Calculations on tin at the Σ5 [001](310) symmetrical tilt grain boundary in fcc iridium (with 1.07 solute atoms per square nanometre) with DFT-r2SCAN (remark: this method missed its lab check) yield a segregation energy from its most stable site in bulk Ir (negative if bound) (most stable site) of -1.11 eV.